VASP (HSE06 single points, Freysoldt) run on threefold vacancy beside Ta and Al in HfO2 at Δμ(O) = −3 eV finished: depth of the first electron = 1.73 eV, correlation energy U = 0.0733 eV, binding energy = 0.857 eV